compound & space group & system & theory & remark & result \\
\hline
orthorhombic LiO$_2$Cl & Cmcm & - & GGA-PBEsol & - & average ε$_∞$ 2.709; static refractive index n(0) averaged over directions 1.646 \\
MgCdZnSe3 & P1 & - & GGA-PBEsol & - & effective mass of electrons 0.12 m₀ \\
CaSnTe2 & P4/mmm & - & MS-PBEl & - & ΔE$_f$ -1.0 eV atom⁻¹ \\
cubic TiAgZn$_2$ & Fm$\bar{3}$m & on the lattice of ZrAgZn2 & mBEEF & - & DOS within ~0.2 eV of E$_F$ 0.648 states/eV per atom; Fermi velocity averaged over the Fermi surface 3.320 10⁵ m/s \\
cubic Ca$_2$AgSn & Fm$\bar{3}$m & - & r²SCAN & - & DOS within ~0.2 eV of E$_F$ 0.404 states/eV per atom; Fermi velocity averaged over the Fermi surface 5.884 10⁵ m/s; shear modulus (VRH average) 19.24 GPa; Young's modulus E in the Hill approximation 50.31 GPa; single-crystal elastic constant C11 53.69 GPa; single-crystal elastic constant C12 38.53 GPa \\
tetragonal ZrHf$_2$CuN & P4/mmm & - & r²SCAN & - & atomic volume 17 Å3/atom \\
tetragonal RbNa$_2$SbO$_4$ & I$\bar{4}$2m & +1% biaxial strain in the (001) plane & r²SCAN & - & ε$_s$ 6 \\
orthorhombic Ag$_{10}$PtAu & Fmmm & +3% biaxial strain in the (100) plane, other dimensions held & HSE & - & computed bandgap energy 0.0 eV \\
tetragonal MgTa$_2$Sn & P4/mmm & - & SCAN & doubtful: it includes the strain energy of another functional's geometry & ΔE$_f$ 0.1 eV atom⁻¹ \\
monoclinic Ga$_3$AlSb$_3$As & Cm & - & TASK & - & computed bandgap energy 0.5 eV \\
NaSr2LaSe4 & P2/m & -1.5% biaxial strain in the (001) plane & vdW-DF & - & computed bandgap energy 1.6 eV \\
CsRbHgGeSe4 & I222 & - & r2SCAN+D3(BJ)-ATM & - & directionally averaged hole effective mass (harmonic mean) 0.689 m₀; Γ-point frequency of the computational cell's topmost phonon branch 269.2 1/cm \\